Computed values

amorphous 1:4:1 indium-gallium-zinc oxide, Ga atom (bonded to 4 O; 3.91 Å from the defect) at interstitial H (charge -1; as a hydroxyl; nearest metals In at 2.4 Å, Ga at 2.5 Å, Ga at 2.7 Å, In at 2.8 Å and In at 2.8 Å)
functional: r2SCAN meta-GGA
remark: such values missed their lab check; a learned potential made the glass; metals trap two of the electrons, and in HSE06 such forms are almost never as stable as charge +1; includes a lasting rearrangement of the glass
quadrupole coupling C_Q of ⁷¹Ga: 22.0 MHz
field-gradient asymmetry η: 0.86

amorphous Ga-Zn oxide (Ga:Zn = 2:1), Ga atom (bonded to 4 O; to 5 O without the defect; 2.47 Å from the defect) at an O vacancy holding one H (charge +1; as H on metal; the missing O was bonded to 2 Ga and 1 Zn; nearest metals Ga at 2.1 Å, Zn at 2.4 Å, Ga at 2.5 Å, Ga at 2.6 Å and Zn at 3.2 Å)
functional: LAK on r2SCAN geometries
remark: such values missed their lab check; a learned potential made the glass
quadrupole coupling C_Q of ⁷¹Ga: 14.8 MHz

amorphous In-Ga oxide (In:Ga = 1:5), Ga atom (bonded to 5 O at 1.85 to 2.00 Å), defect-free, quenched sample 8
functional: HSE06 on r2SCAN geometries
remark: such values missed their lab check; a learned potential made the glass
quadrupole coupling C_Q of ⁷¹Ga: 12.6 MHz

amorphous gallium zinc oxide with an atomic Ga:Zn ratio of 5:1, Ga atom (bonded to 4 O; 2.93 Å from the defect) at an O vacancy (charge +2; the missing O was bonded to 2 Ga and 1 Zn; nearest metals Zn at 2.2 Å, Ga at 2.4 Å, Ga at 2.9 Å, Zn at 3.3 Å and Ga at 3.3 Å)
functional: HSE06 on r2SCAN geometries
remark: such values missed their lab check; a learned potential made the glass; includes a lasting rearrangement of the glass
quadrupole coupling C_Q of ⁷¹Ga: 26.5 MHz

amorphous Ga-Zn oxide (Ga:Zn = 1:1), Ga atom (bonded to 5 O; 3.46 Å from the defect) at an O vacancy (charge 0; the missing O was bonded to 2 Ga and 1 Zn; nearest metals Ga at 1.2 Å, Ga at 1.7 Å, Zn at 2.7 Å, Ga at 3.1 Å and Zn at 3.3 Å)
functional: LAK on r2SCAN geometries
remark: such values missed their lab check; a learned potential made the glass
quadrupole coupling C_Q of ⁷¹Ga: 10.0 MHz

a-InGaZnO$_4$ (low density, 4.75 g/cc), Ga atom (bonded to 4 O; 3.61 Å from the defect) at an O vacancy holding two H (charge 0; as two H on metals; the missing O was bonded to 2 In, 1 Ga and 1 Zn; nearest metals In at 2.0 Å, Ga at 2.3 Å, Zn at 2.6 Å, In at 2.6 Å and Zn at 3.5 Å)
functional: HSE06 on r2SCAN geometries
remark: such values missed their lab check; a learned potential made the glass; includes a lasting rearrangement of the glass
quadrupole coupling C_Q of ⁷¹Ga: 23.9 MHz

amorphous gallium zinc oxide with an atomic Ga:Zn ratio of 1:5, Ga atom (bonded to 4 O at 1.82 to 1.92 Å), pristine, quenched model 7
functional: r2SCAN meta-GGA
remark: such values missed their lab check; a learned potential made the glass
quadrupole coupling C_Q of ⁷¹Ga: 28.7 MHz
field-gradient asymmetry η: 0.18

amorphous 3:2:1 indium-gallium-zinc oxide, Ga atom (bonded to 4 O; to 5 O without the defect; 3.28 Å from the defect) at interstitial H (charge -1; as a hydroxyl; nearest metals Zn at 2.2 Å, Zn at 2.4 Å, Zn at 2.5 Å, In at 3.0 Å and In at 3.1 Å)
functional: r2SCAN meta-GGA
remark: such values missed their lab check; a learned potential made the glass; the structure isn't a minimum in HSE06; it may ionize in a larger cell; metals trap two of the electrons, and in HSE06 such forms are almost never as stable as charge +1
quadrupole coupling C_Q of ⁷¹Ga: 23.6 MHz
field-gradient asymmetry η: 0.85

amorphous 5:1:6 indium-gallium-zinc oxide, Ga atom (bonded to 4 O; 3.09 Å from the defect) at interstitial H (charge -1; as a hydroxyl; nearest metals In at 2.6 Å, In at 2.6 Å, In at 2.6 Å, Ga at 2.7 Å and Zn at 2.9 Å)
functional: r2SCAN meta-GGA
remark: such values missed their lab check; a learned potential made the glass; it may ionize in a larger cell; metals trap two of the electrons, and in HSE06 such forms are almost never as stable as charge +1; includes a lasting rearrangement of the glass; the sign means little, as η is near 1
quadrupole coupling C_Q of ⁷¹Ga: 22.5 MHz
field-gradient asymmetry η: 0.93

amorphous indium gallium oxide with an atomic In:Ga ratio of 1:2, Ga atom (bonded to 4 O at 1.83 to 1.86 Å), pristine, quenched model 3
functional: r2SCAN meta-GGA
remark: such values missed their lab check; a learned potential made the glass
quadrupole coupling C_Q of ⁷¹Ga: 5.1 MHz
field-gradient asymmetry η: 0.50

amorphous 1:2:1 indium-gallium-zinc oxide, Ga atom (bonded to 4 O; 3.78 Å from the defect) at interstitial H (charge +1; as a hydroxyl; nearest metals Ga at 2.4 Å, Ga at 2.4 Å, Zn at 2.6 Å, Zn at 2.7 Å and In at 2.8 Å)
functional: HSE06 on r2SCAN geometries
remark: such values missed their lab check; a learned potential made the glass
quadrupole coupling C_Q of ⁷¹Ga: 12.5 MHz

amorphous gallium zinc oxide with an atomic Ga:Zn ratio of 1:2, Ga atom (bonded to 4 O; 3.21 Å from the defect) at an O vacancy (charge +2; the missing O was bonded to 1 Ga and 2 Zn; nearest metals Zn at 1.9 Å, Ga at 2.2 Å, Zn at 2.6 Å, Ga at 3.2 Å and Ga at 3.9 Å)
functional: r2SCAN meta-GGA
remark: such values missed their lab check; a learned potential made the glass; includes a lasting rearrangement of the glass
quadrupole coupling C_Q of ⁷¹Ga: -18.1 MHz
field-gradient asymmetry η: 0.33

amorphous In-Ga-Zn oxide (In:Ga:Zn = 4:1:1), Ga atom (bonded to 4 O; 3.90 Å from the defect) at an O vacancy (charge +2; the missing O was bonded to 3 In and 2 Zn; nearest metals In at 2.3 Å, Zn at 2.5 Å, In at 2.5 Å, Zn at 2.5 Å and In at 2.6 Å)
functional: r2SCAN meta-GGA
remark: such values missed their lab check; a learned potential made the glass; includes a lasting rearrangement of the glass
quadrupole coupling C_Q of ⁷¹Ga: 21.0 MHz
field-gradient asymmetry η: 0.89

Ga$_2$O$_3$ (amorphous), Ga atom (bonded to 5 O; to 4 O without the defect; 2.49 Å from the defect) at interstitial H (charge +1; as a hydroxyl; nearest metals Ga at 2.3 Å, Ga at 2.3 Å, Ga at 2.5 Å, Ga at 2.5 Å and Ga at 3.1 Å)
functional: LAK on r2SCAN geometries
remark: such values missed their lab check; a learned potential made the glass
quadrupole coupling C_Q of ⁷¹Ga: 6.8 MHz

amorphous In-Ga oxide (In:Ga = 2:1), Ga atom (neighbours O at 1.85, 1.90 and 1.98 Å; H at 1.57 Å; nearest metal Ga at 3.10 Å; 1.57 Å from the defect) at interstitial H (charge -1; as H on metal; nearest metals Ga at 1.6 Å, In at 2.5 Å, In at 2.8 Å, In at 3.0 Å and Ga at 3.2 Å)
functional: LAK on r2SCAN geometries
remark: such values missed their lab check; a learned potential made the glass; usually not the lowest form at this charge; the sign means little, as η is near 1
quadrupole coupling C_Q of ⁷¹Ga: 22.1 MHz
field-gradient asymmetry η: 0.98

amorphous 2:3:1 indium-gallium-zinc oxide, Ga atom (bonded to 4 O at 1.83 to 1.87 Å), pristine, quenched model 6
functional: HSE06 on r2SCAN geometries
remark: such values missed their lab check; a learned potential made the glass
quadrupole coupling C_Q of ⁷¹Ga: 7.5 MHz